Computed values

r2SCAN+D3(BJ)-ATM run on Hf4TaSe10 (space group P-3m1), neutral Hf-on-Se antisite (site 3 of 5), 45-atom cell, from the pure elements (remark: doubtful: it includes the strain energy of another functional's geometry) finished: E_form = 4.44 eV
PBEsol run on SrAgAl2Si (space group Imm2), (1 0 0) slab, thickness t = 6.3 Å finished: work function = 3.85 eV
r2SCAN run on MgMnPd6 (space group I4mm), (1 0 0) slab, thickness t = 5.8 Å finished: work function = 4.57 eV
HISS run on MgVRu2 (space group P4/mmm), (1 1 0) slab, thickness t = 4.2 Å finished: work function = 4.46 eV
r2SCAN run on MgSc2In (space group Cmcm), neutral point defect Sc(In), 32-atom cell, μ_i = μ_i(pure element) finished: E_form = 2.11 eV
OFR2 run on Ca6VO8 (space group I4/mmm), neutral O vacancy (5-fold site), 30-atom cell finished: spin polarisation in the vicinity of the Fermi level = 96.61 %, total spin moment per cell = 4 μB, highest spin magnetic moment among all atomic sites = 1.537 μB
r2SCAN+D3(BJ) run on BaMo6Te6 (space group P-6), neutral point defect v(Mo) (site 1 of 2), 26-atom cell, μ_i = μ_i(pure element) finished: E_form = 2.37 eV
r2SCAN run on SrTcO3 (space group Imma), neutral point defect H(i), periodic cell with 30 atoms finished: electronic density of states near the Fermi level (within about 0.4 eV) = 0.575 states/eV per atom
PBEsol run on NbIr3 (space group Pm-3m), point defect Li(Nb), 1 of 8 replaced (remark: doubtful) finished: substitution energy E_sub = 2.33 eV
PBEsol run on MgAuCu2 (space group I4/mmm), (1 0 0) slab, thickness t = 3.9 Å finished: γ_surf = 1.32 J/m²
HSE06 run on Pt2NiCu5 (space group Pbam), neutral Cu-on-Ni antisite, 32-atom cell, from the pure elements (remark: doubtful: it includes the strain energy of another functional's geometry) finished: E_form = -0.40 eV
PET-OMat-S (machine-learned potential) run on Zr2PdAl3 (space group P6_3/mmc) finished: minimum optical phonon frequency ω_min at the Γ point (imaginary modes negative) = 99.61 cm-1
PBEsol run on ordered Hf0.5Zr0.25Ti0.25GeO4 (space group Pmm2) finished: electron effective mass m* = 0.82 m_0
HSE06 run on Na6AsBi (space group P-6m2), (11-20) slab, thickness t = 13.1 Å finished: calculated energy band gap = 0.38 eV
PET-MAD-S 1.6+D3(BJ) (machine-learned potential) run on MgBeSe2 (space group Cm) finished: formation energy from the elements = -1.15 eV/atom
HSEsol run on Ta3W3Mo (space group R3m), (11-20) slab, thickness t = 11.3 Å (remark: doubtful: it includes the strain energy of another functional's geometry) finished: γ_surf = 3.38 J/m²